Computed values

crystal & symmetry & theory & remark & magnetic moment [μ_B/atom] \\
\hline
triclinic Li$_2$B$_4$O$_7$ (LTB) & P$\bar{1}$, triclinic & r2SCAN+rVV10 & - & 0.00 \\
rhombohedral NaCd$_4$P$_3$ (sodium cadmium phosphide) & R$\bar{3}$m, rhombohedral & r²SCAN & - & 0.00 \\
monoclinic B3 Ca1 F1 O5 & P2$_1$, monoclinic & r²SCAN & - & 0.00 \\
tetragonal Li$_2$CaSi$_2$ (lithium calcium silicide) & I4/mmm, tetragonal & r²SCAN & - & 0.00 \\
tetragonal CaTiN$_2$ (calcium titanium nitride) & P4/nmm, tetragonal & HSE & - & 0.00 \\
trigonal PdAs$_2$O$_6$ (palladium metaarsenate) & P$\bar{3}$1m, trigonal & r²SCAN & - & 0.00 \\
tetragonal Sc$_2$Cu$_4$As$_5$ (scandium copper arsenide) & I4/mmm, tetragonal & r2SCAN+rVV10 & - & 0.00 \\
CsBiF6 & R-3 & r2SCAN+rVV10 & - & 0.00 \\
orthorhombic K$_2$Sb$_3$ (potassium antimonide) & Fmmm, orthorhombic & r2SCAN+rVV10 & - & 0.00 \\
antimonselite (antimony triselenide) & - & r2SCAN+rVV10 & - & 0.00 \\
Li₃AuN₆ & P3m1, #156 & r²SCAN & the magnetic order is undecided & 0.04 \\
Ta2MoH2 & I-4m2 & r²SCAN & - & 0.00 \\
rhombohedral Cd1 Sb1 Se1 & R$\bar{3}$m, rhombohedral & r2SCAN+rVV10 & - & 0.00 \\
trigonal Ti$_6$H (titanium hydride) & P$\bar{3}$1m, trigonal & r²SCAN & - & 0.00 \\
tetragonal LaCuOS (lanthanum copper oxysulfide) & P4/nmm, tetragonal & r²SCAN & - & 0.00 \\
trigonal TaRh$_2$B$_2$ (tantalum rhodium boride) & P3$_1$, trigonal & r²SCAN & - & 0.00 \\